At the r²SCAN level, an In atom (bonded to 6 O; 3.76 Å from the defect) at interstitial H (charge -1; as H on metal; nearest metals In at 1.8 Å, In at 1.9 Å, Zn at 2.8 Å, Zn at 3.0 Å and Zn at 3.3 Å) in amorphous InGaZnO4 with a low mass density of 5.24 g cm⁻³ (remark: not checked against measurements; a learned potential made the glass; usually not the lowest form at this charge; includes a lasting rearrangement of the glass; without the cell's charged background, about 0.2 eV higher per unit of positive charge; with the core hole its sign may differ) shows an initial-state In 1s binding-energy shift (relative to its element's mean in the defect-free film) of -0.38 eV and an initial-state In 1s binding-energy shift (relative to the same atom without the defect) of 0.15 eV.